Calculated properties

Calculations on an I atom (bonded to Hf, and to 2 Hf of the surface) of intact adsorbed HfI4 on bare monoclinic HfO2(-111) (coverage 0.76 per nm²) with r2SCAN on r2SCAN+rVV10 geometries yield a ground-state QTAIM charge of I of -0.59 e, a Bader charge on I in the core-hole state, including the charge of the hole of 0.05 e and a Bader electrons gained by the adsorbate upon core-hole creation (overestimates the charge transfer) of 0.22.

Calculations on an I atom (in HfI2; bonded to Hf, and to Ni of the surface; one of 2 alike) of reacted HfI4 (split into HfI2 (on Ni and Si), I (on Ni) and I (on Si)) on bare, unpassivated NiSi(010) (space group No. 62, Pnma setting, b shortest) (at a coverage of 0.89/nm²) with r2SCAN on r2SCAN+rVV10 geometries (remark: the thin slab distorts; the surface is metastable, as it has a lower form; other products may be lower) yield a ground-state QTAIM charge of I of -0.47 e, a Bader charge on I in the core-hole state, including the charge of the hole of 0.02 e, a Bader electrons gained by the adsorbate upon core-hole creation (overestimates the charge transfer) of 0.70 and a range of initial-state I 3d5/2 core-level shifts among like atoms (max − min) of 0.17 eV.